Simulation summary

r2SCAN+rVV10 predicts that a free-standing (-111) film of 6 cation layers cut from monoclinic (P21/c) HfO2 (with 2 H2O taken up on each face, doped with 1 Ti for Hf per 44 Å² cell, dopants in the second cation layer) (remark: not checked against measurements) has a mean Ti ECoN of 6.0, a mean Ti–ligand bond length of 2.017 angstrom, an avg. Ti partial charge (Bader) of 2.35 e and a change in bond vectors far from the dopant atoms (mean) of 0.01 angstrom.